Calculated properties

Crystal  Space group  Functional  Result
LaMoO5  P21/c, No. 14  r2SCAN meta-GGA  magnitude of CQ(Mo) 3.42 MHz; highest Mo NQR frequency 0.950 MHz
Cu2Ge2Sr  P4/nmm, No. 129  r2SCAN meta-GGA  reflectance at 450 nm 27 %; reflectance at 550 nm 57 %; reflectance at 633 nm 68 %; reflectance at 650 nm 70 %
F6HgPbRb2  Fm-3m, No. 225  r2SCAN meta-GGA  mean atomic volume 20.3 Å3/atom
Br4CaMn  C2/m, No. 12  r2SCAN+U+rVV10 shifted to the HSE06 gap  refractive index at 589 nm normal to the bc plane 1.87; index of refraction along c at a wavelength of 589 nm 1.91; index of refraction along b at a wavelength of 589 nm 1.91
CrCuMg14  Amm2, No. 38  r2SCAN meta-GGA  mean atomic volume 21.1 Å3/atom
Cl2F2Na2Zn  C2/m, No. 12  r2SCAN meta-GGA  3d orbital population per Zn atom (occupied states) 10; centroid of the occupied Zn 3d PDOS (E_VBM = 0) -4.14 eV; 3p orbital population per Cl atom (occupied states) 5.7; centroid of the occupied Cl 3p PDOS (E_VBM = 0) -1.21 eV; 2p orbital population per F atom (occupied states) 5.8; centroid of the occupied F 2p PDOS (E_VBM = 0) -2.46 eV
Cr2O9P2  Pnma, No. 62  r2SCAN+U  C44 40.3 GPa; C55 16.5 GPa; C66 50.4 GPa
CoNiO8P2  P21/m, No. 11  r2SCAN+U  Bader volume averaged over Ni sites 8.2 Å³; Bader volume averaged over Co sites 7.9 Å³; Bader volume averaged over P sites 2.8 Å³; Bader volume averaged over O sites 13.5 Å³
AlCa2Si3  Imm2, No. 44  r2SCAN meta-GGA  C44 50.9 GPa; C55 46.9 GPa; C66 47.6 GPa
AsF6ISe6  P2/c, No. 13  r2SCAN+rVV10  m* of holes at 2° from the c-axis 2.0 m_e; effective hole mass parallel to b 4.3 m_e; m* of holes at 2° from the normal to (100) 11 m_e
BaBiPdSb  Cmcm, No. 63  r2SCAN+rVV10  spectral extent of optical hyperbolicity 0.00 eV; avg. Im ε_inter for λ from 800 to 2500 nm 26
CsO3Sb  R-3, No. 148  r2SCAN+rVV10  electron effective mass mn* (density of states) 0.45 m_e; conduction-band effective DOS at 300 K 7.7e+18 per cm³; E_CB2 − E_CB1 2.69 eV; hole effective mass 7.1 m_e; hole density-of-states effective mass 18 m_e; effective density of states in the valence band at 300 K 2e+21 per cm³
LaN4ZnZr2  Cmcm, No. 63  r2SCAN meta-GGA  real dielectric function ε1(633 nm) 4.6; Im(ε) at 633 nm 3.7
TaNbVW  F-43m  r2SCAN meta-GGA  real dielectric function ε1(633 nm) 2.3; Im(ε) at 633 nm 21
Br2Pb3Po2  C2/m, No. 12  r2SCAN+rVV10  formation energy relative to the convex hull 47 meV/atom; energy of cohesion 3.05 eV atom⁻¹; density ρ 7.74 g/cm3; ΔEf with SOC -0.494 eV atom⁻¹
Al2HfPt4Zr  P-6m2, No. 187  r2SCAN meta-GGA  EFG Vzz (Hf) -17.9 ×10²¹ V/m²; (Vxx − Vyy)/Vzz at the Hf site 0.00; magnitude of CQ(Hf) 1460 MHz; highest Hf NQR frequency 313 MHz; EFG Vzz (Zr) -8.40 ×10²¹ V/m²; (Vxx − Vyy)/Vzz at the Zr site 0.00
La4NSeS2  P2/m  r2SCAN meta-GGA  mean atomic volume 24.6 Å3/atom
Rh2Cm2O7  Fd-3m, No. 227  r2SCAN meta-GGA  Bader volume averaged over Rh sites 11.4 Å³; average QTAIM atomic volume of Cm 16.1 Å³; Bader volume averaged over O sites 11.6 Å³
La4AsPTe2  P2/m  r2SCAN+rVV10  plasma frequency ωp 3.36 eV; rms band velocity at the Fermi level 5.47 ×10⁵ m/s; ρλ 24.9 ×10⁻¹⁶ Ω m²; ħω_p,min 2.84 eV; plasma frequency along the direction where it is highest 3.66 eV; resistivity scaling figure of merit ρλ for the best axis 21.4 ×10⁻¹⁶ Ω m²
WFe4Pd  F-43m  r2SCAN + spin-orbit coupling  spin magnetization μ₀M 1.30 T
CsAgInF6  Imma  r2SCAN shifted to the HSE06 gap  refractive index n along [100] at λ = 589 nm 1.99; index of refraction along b at a wavelength of 589 nm 1.53; index of refraction along c at a wavelength of 589 nm 1.54
MgNiZn2  I4/mmm, No. 139  r2SCAN meta-GGA  CIE 1976 lightness 82; CIE a* -2; b* value -2; chroma C* 2
Mo4PdZr9  P63/mmc, No. 194  r2SCAN meta-GGA  mean atomic volume 20.7 Å3/atom
GeRh  P21/c, No. 14  r2SCAN meta-GGA  real dielectric function ε1(633 nm) 9.9; Im(ε) at 633 nm 21
RbCoAsF6  P1  r2SCAN+U  Bader volume averaged over Rb sites 27.2 Å³; Bader volume averaged over Co sites 10.6 Å³; Bader volume averaged over As sites 13.9 Å³; Bader volume averaged over F sites 16.0 Å³
MnSbV  F-43m, No. 216  r2SCAN meta-GGA  Fermi-level density of states g(EF) in the presence of SOC 0.45 per eV per atom
InNbO6Ra2  Fm-3m, No. 225  r2SCAN shifted to the HSE06 gap  n(0) 2.09; high-frequency dielectric constant 4.39; index of refraction at 589 nm 2.14; Abbe no. 33; photon energy hν at the 1 per micron onset of direct absorption 5.21 eV; calculated optical absorption onset relative to Eg 0.14 eV
Ag7Au3Al  P3m1  r2SCAN meta-GGA  Bader volume averaged over Ag sites 17.7 Å³; Bader volume averaged over Au sites 21.6 Å³; Bader volume averaged over Al sites 10.3 Å³
Ca5ClCr3O12  P63, No. 173  r2SCAN+U  formation energy per atom -2.69 eV atom⁻¹
SrZnSi2  Cmcm  r2SCAN meta-GGA  C55 40.5 GPa; C66 44.3 GPa
A-Nd2O3  -  r2SCAN meta-GGA  electron effective mass in the ab plane 0.75 m_e; electron effective mass along the c axis 0.97 m_e
BC4N4Na  Fd-3m, No. 227  r2SCAN meta-GGA  VB1–VB2 splitting 0.00 eV